Computed values

[rev-vdW-DF2] reaction Cu(hfac)(cod)* + H* → Cu(cod)* + Hhfac* on Al-terminated θ-CuAl2(001) precovered with 13.7 H per nm², 1.83 nm² cell, Hhfac: hexafluoroacetylacetone (enol), cod: 1,5-cyclooctadiene, hfac: hexafluoroacetylacetonate (remark: this method missed its lab check on clean surfaces' barriers; the surface itself rearranges; the layer rearranges into a higher form than its reference, and a lower one may exist; may include a further rebuilding of the surface; the clean surface was searched harder than the layer; only an estimate, as no saddle converged; it binds differently on the clean surface; the clean surface's cell may differ in width; the clean surface's value is doubtful): energy of the transition state less that on the clean surface, both relative to the gas = 1.30 eV
[HSE06 at r²SCAN's lattice] 4H-silicon carbide (#186), (P_Si + Be_Si) complex, 4H polytype, charge -1, Cs symmetry, atom: the defect's P, with 4 C as neighbours: single-atom (Einstein) wavenumber (stiffest axis, with all other atoms held) = 550 cm-1